DFT-PBEsol predicts that trigonal Hg2MgS2Se in P3m1, #156 has a formation energy of -0.56 eV per atom. SevenNet-0+D3(BJ) (machine-learned potential) predicts that a 2D form of HfSe2 (in-plane strain: +0.8%, biaxial) (remark: without LO-TO splitting) has a highest zone-center phonon of 205 cm⁻¹.